DFT results

In the lab, HfO2 (phase not stated) shows a refractive index of 1.95 (infrared). With HSE06+BSE, we obtain for HfO₂ [P4₂/nmc] a real part of the complex refractive index at 589 nm with excitonic effects of 2.259.